DFT results

rev-vdW-DF2 gives zinc chloride (R-3m, #166) a lowest optical phonon frequency at Γ (imaginary shown as negative) of 119.5 cm^-1.
DFT-LDA predicts that B2CTe (P3m1, #156) has a lowest optical phonon frequency at Γ (imaginary shown as negative) of 126.2 cm^-1.